Crystal & Symmetry & Functional & Result \\
\hline
BaSrAuGe$_{2}$Si & Fmmm & DFT (r2SCAN) & principal component of the electric field gradient at the gold site 33.3 ×10²¹ V/m²; (V$_{xx}$ − V$_{yy}$)/V$_{zz}$ at the Au site 0.31; modulus of the gold nuclear quadrupole coupling e²Qq/h 440 MHz; highest ν$_{NQR}$(Au) 223 MHz \\
EuPt$_{2}$Si$_{2}$ & I4/mmm & r2SCAN+U & Θ$_{CW}$ 2.9 K \\
Mg$_{2}$Cu/In$_{2}$AsP(001) metal-semiconductor junction & - & DFT (r2SCAN) & γ$_{int}$ -0.04 J m-2 \\
In$_{7}$Sb & Fm$\bar{3}$m & DFT (r2SCAN) & E_above_hull 110 meV atom⁻¹ \\